compound & symmetry & system & functional & result \\
\hline
Hf3TiIr4 & Imm2 & -1.5% biaxial strain in the (100) plane & SCAN & near-Fermi-level density of states (DOS, window half-width ≈ 0.2 eV) 0.618 states/eV per atom \\
hexagonal Ba2 Bi1 Li2 Sb1 & P-6m2 & - & PBEsol & lowest ω_opt(Γ) (< 0 if imaginary) 56.95 1/cm \\
3R-CuGaO2 & - & -0.5% biaxial strain parallel to (10-10) & LDA & energy relative to the unstrained structure 0.780 meV per atom; mean in-plane normal stress in the tension-positive convention -2.276 GPa \\
Ba2LaTaO6 & R-3 & -1.2% biaxial strain in the (10-10) plane & HSE06 & lowest ω_opt(Γ) (< 0 if imaginary) 54.33 1/cm \\